{"compound": "Si₃N₄ on (111) silicon", "system": "N atom (bonded to 1 H at 1.02 Å and 2 Si at 1.70 to 1.73 Å; 0.9 Å into the amorphous Si3N4 from the interface) in a stack", "method": "r²SCAN ΔSCF on HSE06 geometries", "remark": "atoms' shifts narrowly missed their lab check; one small model of the interface", "N 1s BE shift (reference: mean peak position inside the amorphous Si₃N₄ film) [eV]": -0.41}